Formula & Symmetry & Functional & Result & experimental value \\
\hline
Ni2AuSn & Pmmn & DFT-r2SCAN & computed band gap 0.00 eV & - \\
RaLuCuSe3 & Cmcm & r2SCAN+rVV10 & nearest neighbours (Cu–Se) 2.45 Å; nearest neighbours (Lu–Se) 2.76 Å; nearest neighbours (Ra–Se) 3.32 Å & - \\
rock-salt GeS & Fm-3m & DFT-HSE06 & computed band gap 0.08 eV & GeS (orthorhombic): band gap 1.6 eV (indirect) \\
TiGeTe & P4/nmm & r2SCAN+rVV10 & quadrupole coupling size (Ge) 62.1 MHz; highest NQR line (Ge) 10.3 MHz; field gradient Vzz (Te) -4.80 ×10²¹ V/m²; field gradient's asymmetry (Te) 0.00 & - \\